First-principles data

Calculations on MgHg3O4 in P-1 with r2SCAN+rVV10 yield a formation enthalpy of -1.0 eV atom⁻¹.

Calculations on rhombohedral Cd1 Fe2 O6 Sr1 in R32, no. 155 with r²SCAN yield a bulk modulus of 176 GPa.